{"formula": "InAsO3", "sg": "R3m", "case": "temperature: 300", "xc": "hybrid DFT (HSE06)", "κph at 300 K along the most thermally conductive direction, from the BTE at the HSE06 level [W m⁻¹ K⁻¹]": 7.56, "average lattice thermal conductivity without isotope scattering at 300 K from the Boltzmann transport equation using HSE06 [W m⁻¹ K⁻¹]": 7.00, "four-phonon scattering fraction for heat-carrying phonons at 300 K (BTE, HSE06) [%]": 12.5, "phonon mean free path at 50% cumulative lattice thermal conductivity at 300 K (BTE, HSE06) [nm]": 55.1, "lattice thermal conductivity along the a axis at 300 K from the Boltzmann transport equation with HSE06 [W m⁻¹ K⁻¹]": 7.56, "phononic thermal conductivity κph parallel to the crystallographic b axis at 300 K from the BTE at the HSE06 level [W m⁻¹ K⁻¹]": 7.56}
{"formula": "chalcopyrite ZnSiAs2", "sg": "I-42d", "xc": "full matrix elements in PBEsol, on HSE06's bands", "mobility of electrons from a full-matrix-element calculation [cm²/(V s)]": 460}
{"formula": "Sc₂MnH₆ (scandium manganese hydride)", "sg": "Fm3̄m, No. 225", "case": "temperature: 300, mass of: H, mass: 16.0", "xc": "Boltzmann equation in r2SCAN, with H's mass set to 16", "remark": "without scattering by electrons or spins; metallic, and in good metals electrons carry most of the heat; the lattice part leaves out scattering by electrons, so may be too high", "phonon thermal conductivity along the b axis at T = 300 K from r²SCAN Boltzmann transport calculations with the mass of one atomic species modified [W m⁻¹ K⁻¹]": 3.54, "κph ∥ c (300 K, phonon BTE, DFT-r2SCAN, modified mass for one element) [W m⁻¹ K⁻¹]": 3.54}
{"formula": "double perovskite La₂MgGeO₆", "case": "temperature: 300, mass of: O, mass: 4.0", "xc": "Boltzmann equation in r2SCAN, with O's mass set to 4", "directionally averaged κL at 300 K from the r2SCAN phonon BTE with one element's mass altered [W m⁻¹ K⁻¹]": 6.74, "maximum directional κL at 300 K from the r2SCAN phonon Boltzmann transport equation with one element's mass modified [W m⁻¹ K⁻¹]": 7.94, "lattice thermal conductivity along the least conductive direction at 300 K (BTE, r2SCAN, one element's atomic mass modified) [W m⁻¹ K⁻¹]": 6.14, "ratio of κph along the most conductive direction to that along the least conductive at 300 K with one element assigned a different mass (Boltzmann transport, r²SCAN meta-GGA)": 1.29, "r2SCAN BTE isotope-pure κph at T = 300 K, averaged over directions, with one element assigned a different mass [W m⁻¹ K⁻¹]": 6.82, "mean relative phonon linewidth at 300 K (BTE, r2SCAN, one element's mass changed) [%]": 2.25}
{"formula": "AgBiOSe", "sg": "P4/nmm", "xc": "DFT (r2SCAN)", "magnetic moment per atom [Bohr magnetons per atom]": 0.00}
{"formula": "Ba₂NiSi₃ (barium nickel silicide)", "sg": "P6̄2m, No. 189", "xc": "DFT (r2SCAN)", "formation energy per atom [eV atom⁻¹]": -0.55}
{"formula": "BiTiNbO₆ (bismuth titanium niobium oxide)", "sg": "P1, No. 1", "xc": "hybrid DFT (HSE06)", "average volume per atom [Å³ per atom]": 13.4}
{"formula": "B1 manganese(II) oxide (100)", "xc": "r2SCAN+U", "E_surf [J m-2]": 0.80}
{"formula": "intermetallic La₂Rh₄Ga₃", "sg": "Cmce, No. 64", "xc": "DFT (r2SCAN)", "calculated density [g/cm³]": 9.13, "formation energy ΔEcp relative to the most competing phases [meV/atom]": 15, "atomization energy per atom [eV atom⁻¹]": 5.10, "N(EF) [per eV per atom]": 0.40}
{"formula": "cubic zirconium tungstate (100)", "sg": "P2₁3, No. 198", "xc": "DFT (r2SCAN)", "remark": "perhaps lowered by a distortion", "E_surf [J m-2]": 0.60}
{"formula": "La₃P₂S (010)", "sg": "Immm, No. 71", "xc": "r2SCAN+rVV10", "E_surf [J m-2]": 0.83}
{"formula": "intermetallic MoAl₃", "sg": "Immm, No. 71", "xc": "r2SCAN, from the Fermi surface", "average plasma frequency ωp [eV]": 3.03}